Simulation summary

Formula	Space group	Method	Refractive index extrapolated to infinite wavelength	High-frequency dielectric constant ε∞	Refractive index at 589 nm	Long-wavelength Δn	Δn(589 nm)	Constringence
C18H30Br2N6O8	P-1	r2SCAN+rVV10 shifted to the HSE06 gap	1.78	3.17	1.86	0.432	0.566	9.2